Calculated properties

Task: estimate the LAK on r2SCAN geometries result for an In atom (bonded to 5 O; to 6 O without the defect; 2.47 Å from the defect) at an O vacancy holding one H (charge +1; as H on metal; the missing O was bonded to 2 In and 1 Zn; nearest metals Zn at 1.9 Å, In at 2.2 Å, In at 2.5 Å, Zn at 3.2 Å and In at 3.2 Å) in amorphous oxide of In and Zn in the atomic ratio 5:1 (remark: such values missed their lab check, which had only other elements; a learned potential made the glass).
Answer: ¹¹⁵In quadrupolar coupling constant C_Q -273 MHz

Q: What does r²SCAN give for Zn on Cu sites at the coincidence-matched interface of TiN(001) with Al-terminated θ-CuAl$_2$(001) (Cu replaced by a solute atom 2.2 Å from the interface, coverage one solute per 0.72 nm², 1 and 4 surface cells matched, relative rotation 0°, TiN strained 0.3% and 0.3%) (remark: not checked against measurements; an idealized interface, with no sites tried inside the TiN)?
A: The ΔE$_{seg}$ from a substitutional site in bulk CuAl$_2$ (negative = attractive) is 0.19 eV.

Q: What does r²SCAN give for an O atom (bonded to 3 In at 2.11 to 2.20 Å) in amorphous mixed oxide of indium, gallium and zinc in the atomic proportions 5:1:6 (pristine, quenched model 6) (remark: such values missed their lab check; a learned potential made the glass)?
A: The C_Q(¹⁷O) is 3.68 MHz and the asymmetry parameter η of the electric field gradient tensor is 0.34.

Q: What does r²SCAN give for GaSb (F-43m, No. 216) (sheared along [11-2] on the (111) plane with hydrostatic pressure held at 4 GPa, remaining stresses relaxed, stress and strain referenced to the hydrostatically compressed crystal)?
A: The shear stress (true) at 1.4% applied shear strain is 0.41 GPa, the shear stress (true) at 3.5% applied shear strain is 0.98 GPa, the shear stress (true) at 7% applied shear strain is 1.84 GPa, the shear stress (true) at 10.5% applied shear strain is 2.54 GPa, the shear stress (true) at 14% applied shear strain is 3.08 GPa and the shear stress (true) at 17.5% applied shear strain is 3.45 GPa.